Task: estimate the PBEsol ΔSCF on r²SCAN+rVV10 geometries result for a surface Hf atom (bonded to 6 O, and to O of the adsorbate; 1.2 Å below the adsorbate-free surface's top heavy atom) beside intact adsorbed RuO4 on bare monoclinic HfO2(001) (coverage 0.95 per nm²) (remark: its lab check passed, but had no case like this; the surface is metastable, as it has a lower form; its calibration, in a metal, may not carry over; a bond of the surface opens; less sure for a transition metal in a compound).
Answer: core-level Hf 4f7/2 binding energy (from the vacuum level of the adsorbate-free surface, calibrated to one measured line) 21.63 eV

Task: estimate the r²SCAN ΔSCF on r²SCAN+rVV10 geometries result for a Hf atom (in C11H24HfN3; bonded to 3 N and 5 C, and to O of the surface) of reacted HfCp(NMe2)3 (turned into C11H24HfN3 (with H from the slab, on O)) on Ge(100)-(2×1), with one OH and one H on each dimer, and every OH on the same side of the row (coverage 0.78 per nm²) (remark: its lab check passed, but had no case like this; its calibration, in a metal, may not carry over; other products may be lower; less sure for a transition metal in a compound).
Answer: core-level Hf 4f7/2 binding energy (from the vacuum level of the adsorbate-free surface, calibrated to one measured line) 20.18 eV